{"compound": "a-InGaZnO4 (cooling rate 270 K/ps)", "system": "In atom (neighbours O at 2.13, 2.14, 2.15, 2.17, 2.23 and 2.51 Å; nearest metal Zn at 2.99 Å; 3.74 Å from the defect) at an O vacancy (charge +1; the missing O was bonded to 2 In, 1 Ga and 1 Zn; nearest metals Ga at 1.9 Å, Zn at 2.0 Å, In at 2.2 Å, In at 2.3 Å and Ga at 3.7 Å)", "method": "LAK on r2SCAN geometries", "remark": "not checked against measurements; a learned potential made the glass; it may ionize in a larger cell; the isotropic part lacks core polarization; this form is never the stable one in HSE06", "Fermi contact term for ¹¹⁵In [MHz]": 164, "smallest-magnitude eigenvalue of the In-115 hyperfine matrix [MHz]": 162, "intermediate-magnitude principal value of the ¹¹⁵In hyperfine tensor [MHz]": 163, "¹¹⁵In hyperfine interaction along the principal axis of strongest coupling [MHz]": 168}